DFT results

compound	space group	theory	d ln M/d ln V	bulk modulus under hydrostatic loading [GPa]
MnFeAs4	P2/m	DFT (r2SCAN)	1.54	95.5
NbMnCo4	F-43m	DFT (r2SCAN)	1.04	185
Fe2IrGe	F-43m	DFT (r2SCAN)	0.82	205
Fe3Co4	R-3m	DFT (r2SCAN)	0.43	197